Calculated properties

According to GGA-PBE, InGa$_3$O$_6$ [R3] (uniaxially strained by -0.75% along [0001]) has a calculated electronic band gap of 2.17 eV. Experiment gives (In0.25Ga0.75)2O3 (alloy) a band gap of 4.55 eV (PLD film).

According to GGA-PBE, GaSc$_3$O$_6$ [R$\bar{3}$] (under 6 GPa pressure) has a relative volume change of -4.016 %.

According to r2SCAN meta-GGA, Hf$_2$NbTiO$_8$ [P$\bar{4}$2m] (remark: doubtful: the run may have ended in a false, metastable or unconverged electronic or spin state) has an electronic DOS in a window of about ±0.4 eV centered on the Fermi energy of 0.334 states/eV per atom and a maximum local spin moment of 0.001 μ_B.

At the SevenNet-0 (machine-learned potential) level, Sc$_2$Mo$_4$Al$_3$C$_3$ [Cmcm] (ε$_{biax}$ = +0.8% in the (001) plane) shows an E$_{strained}$ − E$_{unstrained}$ of 1.134 meV per atom and an average in-plane stress (σ$_{xx}$ + σ$_{yy}$)/2 (tensile > 0) of 1.581 GPa.

At the PET-OMat-S (machine-learned potential) level, Ti$_3$PtSi$_4$ [Pm] shows a B$_0$ of 140 GPa.

At the GGA-PBEsol level, PdNi2 [C2/c] shows a net magnetization of 0.58 μB/atom.

At the PET-OMat-S (machine-learned potential) level, KNa$_3$Ga$_6$ [I4mm] (under 3 GPa pressure) shows a cell volume per atom of 23.2 A^3/atom.

At the SCAN level, Mn3Fe3GaBi [P-6m2] (remark: doubtful: it includes the strain energy of another functional's geometry) shows a formation energy from the elements of 0.23 eV per atom.